Calculations on CdMnSeTe [R3m] (+1% uniaxial strain along [0001]) with DFT (LDA) (remark: not the ground state; doubtful: the gap is so narrow that the bands may be inverted) yield a mean electron effective mass of 0.68 electron masses.
Calculations on PtMg2O4 [Imma] (-2.25% uniaxial strain along [001], other dimensions held) with DFT (LDA) yield a mean electron effective mass of 0.74 electron masses.